First-principles data

LDA gives the (112̄0) surface of FeCo [R3̄m] (6.3 Å film) a workfunction of 3.87 eV.

PBEsol gives the (112̄0) surface of AlBNSb [R3m] (8.5 Å film) a workfunction of 4.30 eV.

LDA predicts that a sheet of Bi₂Sb₂As₃Br₃ [Cm] (2 layers) (remark: doubtful) has a workfunction of 5.46 eV.

PBE gives the (100) surface of AuZr₂ [I4/mmm] (5.0 Å film) a workfunction of 3.66 eV.

r2SCAN+rVV10 predicts that the (110) surface of Zn₂AuNi₂Ti [P4mm] (4.2 Å film) has a workfunction of 4.45 eV.

PBE gives the (100) surface of LaPt2GeSi [P4/nmm] (6.5 Å film) a workfunction of 3.96 eV.

PBE predicts that the (001) surface of CuAgMg₂As₂ [P4̄m2] (19.9 Å film) has a workfunction of 3.47 eV.

PBE predicts that the (010) surface of In₂Ga₂Sr [Imm2] (7.3 Å film) has a workfunction of 3.79 eV.

PBE gives the (110) surface of half-Heusler TiPtGe [F-43m] (6.3 Å film) a workfunction of 4.23 eV.

WC gives the (110) surface of titanium nitride (9.0 Å film) a workfunction of 2.93 eV. Experimentally, TiN (Fm-3m) has a work function of 4.7 eV.

LDA gives a sheet of Ti₂CTe₂ [I4/mmm] (3 layers) a workfunction of 4.79 eV.

LDA predicts that a sheet of GaTlGe₂Te₂ [R3m] (2 layers) (remark: doubtful) has a workfunction of 5.04 eV.

r2SCAN gives chlorine on the sulfur site in a sheet of molybdenum disulfide (7.14% Cl) (remark: doubtful) a workfunction of 4.39 eV.

revPBE predicts that the (100) surface of PtCoGe₂ [Pmn2₁] (5.4 Å film) has a workfunction of 4.53 eV.

PBEsol+D3(BJ) predicts that a (100) film of silica (about 13 Å thick, with Se for the outermost O) has a workfunction of 3.62 eV.

PBE gives the (110) surface of MnCoPd2 [Pmmm] (8.9 Å film) a workfunction of 4.72 eV.